HSE06 predicts that F substituting for O (4-fold site) in M-type GdTaO4 [C2/c] (6.25% F) has a calculated widest gap near the Fermi level of 4.845 eV, a calculated gap between filled and empty levels of 0.404 eV and a largest spin moment on one atom of 6.937 μB. PBEsol+DMFT predicts that β-MoB [No. 63] has a largest lasting moment of a d shell in the paramagnet of 0.059 μB, a largest instantaneous moment of a d shell of 1.718 μB and a mass enhancement of the quasiparticles of 1.086. optB88-vdW+U predicts that FeMoO4 [No. 216] has a density of states within about 0.4 eV of the Fermi level of 0.355 states/eV per atom, a spin polarisation near the Fermi level of -100 % and a largest spin moment on one atom of 3.794 μB. BLYP predicts that CoNi4 [I4/m] has a magnetic moment of 0.80 μB per atom. PBEsol gives Mn5Ge [Cmmm] (remark: doubtful; without LO-TO splitting) a highest zone-center phonon of 311 cm⁻¹. LDA predicts that MgZn2WN4 [I-42m] (remark: doubtful) has a hole mass (harmonic mean over directions) of 0.869 m_e. TM predicts that 1T-ZrTe2 [P-3m1] has a density of states within about 0.4 eV of the Fermi level of 0.291 states/eV per atom. r2SCAN gives a (110)-oriented La2CrGa6 surface [No. 225] (12.6 Å slab) (remark: not the ground state) a magnetic moment of 0.37 μB per atom. r2SCAN predicts that oxygen replacing nitrogen (ON) in Sr2RhPtN [No. 123] (1/6 substitution) has a density of states within about 0.4 eV of the Fermi level of 0.300 states/eV per atom. PBEsol predicts that a (10-10)-oriented Ta2RuFe3 surface [No. 194] (12.4 Å slab) (remark: doubtful) has a density of states within about 0.2 eV of the Fermi level of 1.189 states/eV per atom, a spin polarisation near the Fermi level of -16.20 % and a largest spin moment on one atom of 2.222 μB. PET-OMat-S (machine-learned potential) gives a (100)-oriented HfWO4 surface [No. 129] (3.5 Å slab) (remark: doubtful: the cells may differ in a second way, such as a distortion that only some of them made, so their differences needn't come from the stated change) a surface energy of 1.14 J/m². r2SCAN predicts that the (10-10) surface of La3Rh2AgIn3 [P-62m] (19.6 Å film) has a surface energy of 1.01 J/m².